First-principles data

CuAl2 (space group #140), unsupported 0.75-nm-thick nanosheet with (101) faces, made, 12-atomic-layer slab, Al-terminated on both sides, unrelaxed spacing of 0.34 Å to the subsurface Cu layer by RPBE on rescaled r²SCAN geometries -> density of states at the Fermi level 0.333 states/(eV atom)